Calculated properties

Within rev-vdW-DF2, solid Zn2(C6H12NS2)4 (C6H12NS2 has SMILES CCN(C(=S)[S-])C(C)C) (molecular crystal, space group P21/c, 2 formula units per primitive cell) is found to have a mean Zn-S bond length of 2.460 Å, a shortest intermolecular S-H contact of 2.72 Å, a shortest intermolecular C-H contact of 2.80 Å, a shortest intermolecular S-C contact of 3.62 Å and a shortest intermolecular Zn-C contact of 3.96 Å. Within rev-vdW-DF2, solid Zn(C7H9N)2(C2H3OS)2 (C7H9N has SMILES Cc1cncc(C)c1, C2H3OS has SMILES CC(=O)[S-]) (molecular crystal, space group P-1, 2 formula units per primitive cell) is found to have a mean Zn-S bond length of 2.321 Å, a mean Zn-N bond length of 2.064 Å, a shortest intermolecular O-H contact of 2.21 Å, a shortest intermolecular S-H contact of 2.78 Å, a shortest intermolecular H-H contact of 2.12 Å and a shortest intermolecular Zn-C contact of 4.37 Å. Within rev-vdW-DF2, solid Zn2(C7H14NS2)4 (C7H14NS2 has SMILES CCCCCCNC(=S)[S-]) (molecular crystal, space group P-1, 1 formula unit per primitive cell) is found to have a mean Zn-S bond length of 2.377 Å, a shortest intermolecular S-H contact of 2.44 Å, a shortest intermolecular H-H contact of 2.17 Å, a shortest intermolecular S-S contact of 3.64 Å and a shortest intermolecular Zn-C contact of 4.10 Å.